DFT results

Formula, System, Method, Remark, Result
reaction CH₂CCCH₂CHC* + O* → CH₂CCCHCHC* + OH* on the Ir(211) surface, -, harmonic transition-state theory on optB88-vdW//rev-vdW-DF2, the same calculation in rev-vdW-DF2 missed its lab check on barriers, "log10 of the forward rate constant in s⁻¹ (200 °C, per site at unit coverages) 0.3; log10 of the forward rate constant in s⁻¹ (300 °C, per site at unit coverages) 2.5; log10 of the forward rate constant in s⁻¹ (400 °C, per site at unit coverages) 4.0; log10 of the backward rate constant in s⁻¹ (300 °C, per site at unit coverages) 2.4"
surface reaction H₂(ads) + F(ads) → HF(ads) + H(ads) on Mo(110) bearing 7.1 preadsorbed F per nm², surface cell area 1.12 nm², harmonic transition-state theory on optB88-vdW//rev-vdW-DF2, "the same calculation in rev-vdW-DF2 missed its lab check on clean surfaces' barriers; the layer rearranges into a higher form than its reference, and a lower one may exist", "log10 of the forward rate constant in s⁻¹ (200 °C, per site at unit coverages) 4.8; log10 of the forward rate constant in s⁻¹ (300 °C, per site at unit coverages) 6.1; log10 of the forward rate constant in s⁻¹ (400 °C, per site at unit coverages) 7.1"